Relaxed structures from a DFT study of a C dangling bond (backed by three Si, a C adatom over a second-layer C) near the interface of SiO2 on the polar faces of 4H-SiC

They can include metastable forms and reference structures, such as a clean host or a free molecule. Learned potentials proposed many of the starting structures, and made any amorphous part.

A reaction's end (C91H9O63Si120, charge +1), relaxed in HSE06:
283
Lattice="11.0972 0 0 -0.4268 11.089 0 -0.8096 0.6209 25.9901" pbc="T T T"
C 4.058 4.633 0.513
C 3.167 7.623 0.638
C 7.963 1.045 0.743
C 4.934 1.632 0.659
C 0.968 5.298 0.733
C 6.154 6.861 0.714
C 8.272 9.03 0.713
C 10.85 0.112 0.78
C 1.886 2.379 0.773
C 10.013 3.05 0.804
C 7.031 3.888 0.79
C 9.183 6.066 0.816
C 0.182 8.288 0.817
C 5.304 9.815 0.792
C 2.317 10.559 0.772
Si 3.627 2.896 1.24
Si 2.751 5.85 1.177
Si 5.735 5.128 1.3
Si 4.874 8.084 1.339
Si 7.033 10.325 1.279
Si 1.459 0.66 1.39
Si 6.596 2.174 1.359
Si 0.606 3.577 1.394
Si 8.736 4.318 1.399
Si -0.227 6.583 1.445
Si 7.852 7.32 1.356
Si 1.894 8.817 1.352
Si 9.98 9.498 1.385
Si 4.034 11.041 1.369
Si 9.633 1.363 1.508
C 2.75 5.841 3.132
C 6.594 2.149 3.246
C 3.62 2.896 3.17
C 5.727 5.109 3.203
C 7.875 7.317 3.241
C 4.877 8.07 3.225
C 1.904 8.803 3.241
C 7.034 10.31 3.2
C 4.035 11.034 3.25
C 1.468 0.665 3.271
C 9.601 1.385 3.344
C 0.619 3.607 3.273
C 8.735 4.355 3.272
C -0.222 6.569 3.299
C 9.998 9.518 3.269
Si 5.309 3.385 3.844
Si 2.341 4.124 3.822
Si 4.447 6.339 3.824
Si 6.591 8.569 3.836
Si 6.171 0.426 3.863
Si 3.185 1.177 3.857
Si 0.211 1.893 3.923
Si 8.298 2.631 3.892
Si 10.444 4.841 3.894
Si 7.436 5.593 3.856
Si 1.497 7.069 3.853
Si 9.58 7.801 3.89
Si 3.606 9.305 3.867
Si 0.618 10.023 3.883
Si 8.725 10.747 3.901
C 5.312 3.378 5.747
C 2.344 4.123 5.736
C 4.452 6.341 5.731
C 6.589 8.562 5.74
C 6.17 0.413 5.759
C 3.185 1.17 5.762
C 0.202 1.895 5.799
C 8.296 2.63 5.775
C 10.442 4.847 5.776
C 7.441 5.593 5.751
C 1.493 7.07 5.752
C 9.583 7.804 5.776
C 3.607 9.301 5.764
C 0.62 10.026 5.78
C 8.723 10.751 5.784
Si 1.483 0.666 6.398
Si 9.579 1.392 6.379
Si 6.585 2.135 6.372
Si 3.613 2.89 6.381
Si 0.642 3.627 6.375
Si 8.727 4.359 6.369
Si 5.728 5.109 6.355
Si 2.762 5.841 6.378
Si -0.217 6.575 6.368
Si 7.863 7.325 6.359
Si 4.884 8.064 6.366
Si 1.907 8.795 6.386
Si 10.009 9.528 6.397
Si 7.016 10.274 6.393
Si 4.037 11.024 6.386
C 5.725 5.111 8.245
C 7.861 7.33 8.244
C 1.481 0.669 8.291
C 9.578 1.389 8.255
C 6.58 2.124 8.259
C 3.614 2.884 8.284
C 0.647 3.628 8.257
C 8.731 4.356 8.255
C 2.759 5.841 8.281
C -0.213 6.58 8.252
C 4.886 8.063 8.268
C 1.907 8.795 8.281
C 10.009 9.531 8.288
C 7.016 10.276 8.293
C 4.035 11.019 8.286
Si 10.045 3.102 8.836
Si 6.99 3.855 8.825
Si 9.162 6.113 8.821
Si 7.876 0.918 8.904
Si 4.881 1.65 8.931
Si 1.911 2.4 8.916
Si 4.03 4.606 8.909
Si 1.054 5.345 8.906
Si 6.161 6.83 8.88
Si 3.188 7.565 8.91
Si 0.199 8.299 8.897
Si 8.296 9.041 8.903
Si 5.307 9.784 8.915
Si 2.332 10.521 8.909
Si -0.662 11.265 8.897
C 10.058 3.09 10.701
C 6.982 3.845 10.682
C 9.16 6.113 10.683
C 7.882 0.924 10.817
C 1.908 2.41 10.825
C 4.034 4.607 10.821
C 1.052 5.343 10.821
C 6.159 6.826 10.79
C 3.193 7.568 10.82
C 0.194 8.292 10.792
C 8.293 9.032 10.819
C 5.309 9.786 10.824
C 2.328 10.524 10.8
C -0.665 11.271 10.79
C 4.878 1.65 10.865
Si 8.734 4.34 11.067
Si 1.476 0.676 11.398
Si 9.595 1.42 11.43
Si 6.602 2.159 11.435
Si 0.607 3.621 11.447
Si 5.763 5.085 11.364
Si 2.765 5.846 11.449
Si -0.254 6.561 11.393
Si 7.871 7.276 11.361
Si 1.898 8.801 11.413
Si 10.021 9.544 11.384
Si 7.016 10.288 11.428
Si 3.598 2.899 11.492
Si 4.895 8.067 11.456
Si 4.019 10.999 11.475
C 8.759 4.299 12.798
C 1.485 0.687 13.255
C 5.801 5.074 13.255
C -0.292 6.531 13.303
C 7.918 7.391 13.293
C 1.876 8.799 13.289
C 10.037 9.586 13.255
C 7.019 10.33 13.318
C 9.605 1.439 13.412
C 6.619 2.183 13.372
C 0.564 3.63 13.406
C 2.791 5.864 13.358
C 4.918 8.069 13.403
C 4.017 10.985 13.401
C 3.575 2.923 13.459
Si 10.197 4.783 13.843
Si 7.578 5.171 13.806
Si 9.664 7.874 13.846
Si 8.377 2.807 13.855
Si 4.554 6.313 13.929
Si 1.429 7.075 13.897
Si 0.637 10.065 13.88
Si 8.739 10.782 13.924
Si 6.156 0.451 13.968
Si 3.16 1.149 13.962
Si 0.241 1.875 13.991
Si 5.325 3.398 13.962
Si 2.244 4.204 14.046
Si 6.618 8.637 13.958
Si 3.545 9.224 14.037
H 7.758 6.841 14.273
C 8.714 4.324 15.136
H 1.26 7.148 15.343
O 4.821 6.168 15.545
O 9.525 7.951 15.469
O 0.672 10.222 15.521
O 6.064 0.458 15.58
O 2.951 1.031 15.588
O 0.432 1.662 15.646
O 5.523 3.642 15.58
O 6.989 8.582 15.572
O 3.322 8.938 15.648
O 8.739 10.522 15.55
O 1.975 4.495 15.654
Si 8.484 9.022 16.131
Si 1.53 0.548 16.225
H 8.66 4.357 16.219
Si 5.181 4.917 16.525
H 10.404 1.792 17.107
Si 2.387 5.14 17.096
O 2.442 6.754 17.075
Si 3.069 8.252 17.117
Si 6.217 0.756 17.152
O 7.452 1.777 17.321
O 3.867 4.568 17.383
O 4.884 1.47 17.74
O 6.266 5.278 17.651
O 8.744 8.947 17.689
O 4.528 8.195 17.79
O 6.063 10.405 17.85
O 1.22 11.495 17.82
O 10.012 1.545 17.951
O 2.068 9.102 18.057
O 1.499 4.596 18.326
Si 8.603 2.16 18.393
O 8.711 3.785 18.495
Si 5.569 9.076 18.642
O 8.94 6.483 18.7
Si 8.383 7.987 18.94
Si 1.47 10.321 18.944
O 6.772 8.074 19.033
Si 4.543 2.222 19.142
O 2.985 2.615 19.263
Si 5.876 5.04 19.254
O 5.475 3.489 19.405
Si 8.696 5.075 19.482
Si 1.88 3.716 19.654
H 4.826 5.941 19.716
O 0.06 10.02 19.654
O 8.166 1.467 19.783
O 4.857 9.566 19.985
O 7.221 5.229 20.128
O 0.527 3.008 20.185
O 2.507 10.659 20.158
O 4.95 1.167 20.282
O 9.043 8.597 20.261
O 9.788 4.851 20.637
Si 4.053 10.771 20.675
Si 10.087 9.691 20.821
O 2.435 4.663 20.871
Si 8.67 1.167 21.285
Si -0.512 3.599 21.293
O 9.242 10.979 21.307
O 9.541 2.463 21.733
O 1.055 6.699 21.764
O -0.242 9.012 22.071
O 7.347 0.939 22.207
Si 1.657 5.249 22.176
O 4.519 10.685 22.221
O 0.417 4.218 22.484
Si 0.196 7.634 22.767
Si 5.625 11.53 23.07
O 9.975 6.789 23.223
O 2.538 5.498 23.51
O 5.224 1.57 23.844
O 8.834 4.461 24.129
O 1.147 7.921 24.05
O 4.117 3.7 24.242
O 9.755 2.031 24.338
O 5.076 5.994 24.327
O 3.934 8.185 24.287
O 6.675 8.247 24.304
O 6.167 10.652 24.3
O 2.627 1.583 24.385
O 2.381 10.118 24.352
O 8.711 10.377 24.359
O -0.001 11.249 24.353
Si 9.592 5.876 24.493
Si 3.68 5.174 24.615
Si 4.079 2.204 24.762
Si 5.317 7.515 24.836
Si 2.439 8.564 24.777
Si 7.314 9.674 24.848
Si 1.499 11.323 24.919
Si 9.631 11.629 24.907
Si 8.796 3.121 25.069
O -0.098 5.667 25.313
O 7.447 2.143 25.359
O 8.556 6.763 25.375
H 0.994 3.008 25.669
H 6.252 4.497 25.686
H -0.647 8.863 25.713
H 4.465 10.447 25.69

A reaction's end (C91H9O63Si120, charge +1), relaxed in HSE06:
283
Lattice="11.0972 0 0 -0.4268 11.089 0 -0.8096 0.6209 25.9901" pbc="T T T"
C 4.057 4.634 0.513
C 3.165 7.624 0.637
C 7.962 1.047 0.745
C 4.932 1.634 0.66
C 0.967 5.3 0.734
C 6.153 6.863 0.714
C 8.271 9.031 0.715
C 10.848 0.114 0.78
C 1.885 2.382 0.774
C 10.011 3.052 0.805
C 7.03 3.89 0.791
C 9.182 6.067 0.816
C 0.18 8.29 0.817
C 5.303 9.817 0.794
C 2.316 10.561 0.772
Si 3.626 2.898 1.241
Si 2.749 5.851 1.177
Si 5.734 5.13 1.3
Si 4.873 8.086 1.339
Si 7.032 10.327 1.28
Si 1.457 0.662 1.39
Si 6.595 2.176 1.36
Si 0.604 3.579 1.396
Si 8.735 4.319 1.401
Si -0.228 6.584 1.445
Si 7.851 7.321 1.356
Si 1.893 8.819 1.35
Si 9.978 9.5 1.386
Si 4.032 11.043 1.369
Si 9.631 1.365 1.51
C 2.748 5.842 3.134
C 6.593 2.152 3.247
C 3.619 2.899 3.171
C 5.726 5.111 3.203
C 7.874 7.318 3.241
C 4.876 8.072 3.225
C 1.903 8.805 3.239
C 7.033 10.313 3.202
C 4.034 11.037 3.249
C 1.466 0.669 3.27
C 9.6 1.389 3.345
C 0.617 3.609 3.275
C 8.734 4.357 3.275
C -0.224 6.571 3.3
C 9.997 9.522 3.269
Si 5.308 3.387 3.844
Si 2.338 4.125 3.825
Si 4.447 6.34 3.824
Si 6.591 8.571 3.836
Si 6.169 0.43 3.863
Si 3.184 1.179 3.856
Si 0.209 1.896 3.926
Si 8.297 2.634 3.896
Si 10.443 4.843 3.898
Si 7.436 5.595 3.857
Si 1.495 7.072 3.852
Si 9.58 7.804 3.89
Si 3.605 9.308 3.864
Si 0.617 10.026 3.88
Si 8.725 10.752 3.904
C 5.312 3.381 5.748
C 2.339 4.123 5.742
C 4.453 6.341 5.732
C 6.591 8.565 5.74
C 6.169 0.421 5.759
C 3.184 1.172 5.759
C 0.2 1.898 5.803
C 8.296 2.634 5.781
C 10.44 4.849 5.781
C 7.441 5.595 5.754
C 1.49 7.073 5.751
C 9.584 7.807 5.775
C 3.606 9.305 5.76
C 0.622 10.029 5.774
C 8.725 10.759 5.788
Si 1.483 0.667 6.396
Si 9.58 1.401 6.392
Si 6.584 2.141 6.378
Si 3.612 2.89 6.379
Si 0.635 3.627 6.388
Si 8.726 4.362 6.376
Si 5.729 5.108 6.358
Si 2.759 5.844 6.374
Si -0.22 6.578 6.371
Si 7.867 7.327 6.36
Si 4.883 8.069 6.359
Si 1.906 8.798 6.382
Si 10.013 9.533 6.391
Si 7.014 10.281 6.388
Si 4.036 11.028 6.383
C 7.867 7.333 8.246
C 1.483 0.669 8.287
C 9.58 1.402 8.275
C 6.583 2.135 8.27
C 3.614 2.882 8.279
C 0.635 3.626 8.278
C 8.729 4.361 8.263
C 5.728 5.108 8.253
C 2.754 5.843 8.273
C -0.219 6.58 8.256
C 4.883 8.069 8.256
C 1.905 8.797 8.276
C 10.016 9.537 8.278
C 7.013 10.286 8.28
C 4.036 11.026 8.284
Si 7.005 3.861 8.85
Si 9.162 6.104 8.839
Si 7.874 0.922 8.91
Si 4.886 1.655 8.936
Si 1.912 2.396 8.913
Si 10.025 3.122 8.879
Si 4.022 4.606 8.892
Si 1.051 5.348 8.906
Si 6.158 6.839 8.861
Si 3.186 7.567 8.901
Si 0.198 8.298 8.896
Si 8.3 9.059 8.877
Si 5.308 9.789 8.907
Si 2.335 10.522 8.905
Si -0.657 11.267 8.896
C 6.996 3.858 10.725
C 9.155 6.11 10.712
C 7.882 0.928 10.819
C 1.916 2.4 10.816
C 10.025 3.12 10.777
C 4.011 4.603 10.798
C 1.048 5.34 10.815
C 6.157 6.842 10.759
C 3.191 7.567 10.807
C 0.194 8.285 10.793
C 8.302 9.073 10.773
C 5.311 9.789 10.813
C 2.335 10.52 10.794
C -0.656 11.271 10.785
C 4.891 1.655 10.876
Si 8.716 4.37 11.224
Si 5.724 5.099 11.304
Si 7.876 7.346 11.304
Si 1.484 0.667 11.393
Si 9.596 1.405 11.441
Si 0.626 3.612 11.443
Si 2.753 5.849 11.438
Si -0.25 6.552 11.411
Si 4.889 8.073 11.442
Si 1.9 8.798 11.408
Si 10.024 9.543 11.382
Si 7.015 10.293 11.423
Si 6.619 2.159 11.464
Si 3.604 2.895 11.494
Si 4.025 10.998 11.473
C 8.68 4.399 13.051
C 1.499 0.659 13.248
C 5.733 5.105 13.2
C 7.876 7.348 13.223
C 2.768 5.861 13.344
C -0.281 6.499 13.327
C 1.882 8.79 13.28
C 10.024 9.535 13.252
C 7.019 10.297 13.311
C 9.619 1.408 13.379
C 6.663 2.176 13.411
C 0.608 3.59 13.355
Si 7.442 5.618 13.416
C 4.905 8.07 13.381
C 4.028 10.98 13.395
C 3.608 2.922 13.466
Si 9.604 7.8 13.835
Si 10.304 4.724 13.912
Si 4.504 6.332 13.902
Si 1.423 7.077 13.899
Si 6.626 8.575 13.939
Si 0.629 10.034 13.872
Si 8.741 10.75 13.909
Si 6.17 0.431 13.971
Si 3.174 1.14 13.957
Si 0.254 1.841 13.968
Si 8.444 2.776 13.954
Si 5.378 3.413 13.952
Si 2.26 4.189 14.027
Si 3.548 9.224 14.03
H 1.274 7.159 15.346
C 9.374 3.816 15.358
O 4.799 6.174 15.512
O 9.489 7.902 15.456
O 0.683 10.191 15.513
O 8.74 10.491 15.538
O 6.065 0.428 15.581
O 2.962 1.014 15.582
O 0.436 1.619 15.626
O 5.629 3.698 15.554
O 1.954 4.492 15.63
O 6.972 8.562 15.557
O 3.331 8.93 15.641
H 8.639 4.5 15.802
Si 8.465 8.989 16.115
Si 1.542 0.52 16.21
H 9.935 3.367 16.17
Si 5.194 4.942 16.501
H 10.353 1.609 17.108
Si 2.394 5.124 17.072
O 2.459 6.737 17.066
Si 3.079 8.24 17.11
Si 6.22 0.732 17.15
O 7.455 1.752 17.318
O 3.874 4.533 17.323
O 6.254 5.32 17.645
O 4.885 1.45 17.73
O 8.732 8.921 17.674
O 4.534 8.181 17.79
O 1.223 11.476 17.806
O 6.069 10.387 17.856
O 10.002 1.496 17.996
O 2.076 9.085 18.053
O 1.516 4.584 18.31
Si 8.591 2.136 18.405
O 8.702 3.758 18.51
Si 5.573 9.06 18.647
O 8.938 6.461 18.694
Si 8.383 7.968 18.932
Si 1.477 10.308 18.936
O 6.773 8.058 19.045
Si 4.549 2.213 19.127
Si 5.871 5.042 19.243
O 2.992 2.61 19.256
O 5.482 3.485 19.364
Si 8.69 5.057 19.481
Si 1.886 3.71 19.644
O 0.068 10.009 19.649
H 4.808 5.923 19.716
O 8.138 1.457 19.797
O 4.858 9.557 19.988
O 7.213 5.224 20.123
O 2.514 10.658 20.147
O 0.53 3.008 20.172
O 9.055 8.58 20.247
O 4.958 1.166 20.273
O 9.781 4.839 20.641
Si 4.058 10.77 20.669
Si 10.09 9.679 20.811
O 2.437 4.659 20.863
Si 8.669 1.154 21.288
Si -0.51 3.588 21.285
O 9.237 10.963 21.296
O 9.552 2.445 21.726
O 1.055 6.692 21.76
O -0.241 9.005 22.066
O 7.353 0.933 22.222
Si 1.659 5.242 22.17
O 4.519 10.688 22.217
O 0.422 4.208 22.476
Si 0.198 7.629 22.764
Si 5.623 11.527 23.074
O 9.977 6.786 23.223
O 2.538 5.491 23.504
O 5.222 1.567 23.847
O 1.15 7.918 24.046
O 8.832 4.461 24.129
O 4.122 3.7 24.244
O 9.755 2.033 24.339
O 5.074 5.996 24.327
O 3.934 8.188 24.287
O 6.677 8.246 24.305
O 6.158 10.647 24.305
O 2.625 1.585 24.386
O 2.378 10.119 24.352
O 8.707 10.38 24.359
O -0.004 11.25 24.354
Si 9.592 5.876 24.493
Si 3.679 5.174 24.613
Si 4.079 2.204 24.764
Si 5.316 7.517 24.835
Si 2.439 8.564 24.776
Si 7.312 9.674 24.849
Si 1.496 11.325 24.919
Si 9.629 11.631 24.907
Si 8.795 3.122 25.07
O -0.098 5.666 25.314
O 7.446 2.143 25.361
O 8.557 6.763 25.376
H 0.992 3.012 25.67
H 6.252 4.499 25.687
H -0.651 8.865 25.713
H 4.465 10.448 25.692
